A surface Si atom (bonded to H and 2 Si, and to N of the adsorbate; 0.1 Å above the adsorbate-free surface's top heavy atom; one of 2 alike) beside reacted NO (inserted into a surface Si-Si bond) on hydrogen-passivated Si(100)-2×1 surface with a single H on every dimer atom (surface coverage 0.85 nm⁻²) was studied in r2SCAN+rVV10 (remark: other products may be lower), where its bonded Si–H distance equals 1.49 Å, its Si–Si bond length equals 2.35 Å and its surface–adsorbate Si–N bond length equals 1.80 Å.
Within r2SCAN+rVV10, a Si atom (in C2H8NSi; bonded to 2 H and N, and to N of the surface) of reacted SiH3(NMe2) (split into C2H8NSi (on Al and N) and H (on Al)) on bare AlN(10-10) (coverage 1.08 per nm²) (remark: other products may be lower) is found to have a bonded Si–H distance of 1.48 Å, a bonded Si–N distance of 1.86 Å, a Si(adsorbate)-N(surface) bond distance of 1.72 Å and a vertical position with respect to the top non-H surface atom prior to adsorption of 1.7 Å.
A Si atom (in C8H20N2Si; bonded to H and 2 N, and to 2 Mo of the surface) of reacted SiH2(NEt2)2 (split into C8H21N2Si (on Mo) and H (on Mo)) on bare Mo(110) slab (surface coverage 0.65 nm⁻²) was studied in r2SCAN+rVV10 (remark: other products may be lower), where its bonded Si–H distance equals 1.70 Å, its length of the shortest silicon–nitrogen bond equals 1.72 Å, its largest bonded Si–N distance equals 1.86 Å, its minimum adsorbate–substrate bond length d(Si–Mo) equals 2.51 Å, its longest Si–Mo bond length to the surface equals 2.56 Å and its vertical position with respect to the top non-H surface atom prior to adsorption equals 2.0 Å.
Within r2SCAN+rVV10, a Si atom (in C4H13N2Si; bonded to H and 2 N, and to O of the surface) of the adsorbed product of the step O-H* + SiH(NMe2)3 → O-SiH(NMe2)2* + HNMe2 on hydroxylated anatase TiO2(001) at a terminal OH coverage of 4.7 nm⁻² (surface coverage 0.78 nm⁻²) (remark: the real surface's full reconstruction is left out; the product may have lower forms) is found to have a bonded Si–H distance of 1.48 Å, a length of the shortest silicon–nitrogen bond of 1.70 Å, a largest bonded Si–N distance of 1.76 Å, a Si(adsorbate)-O(surface) bond distance of 1.64 Å and a vertical position with respect to the top non-H surface atom prior to adsorption of 1.7 Å.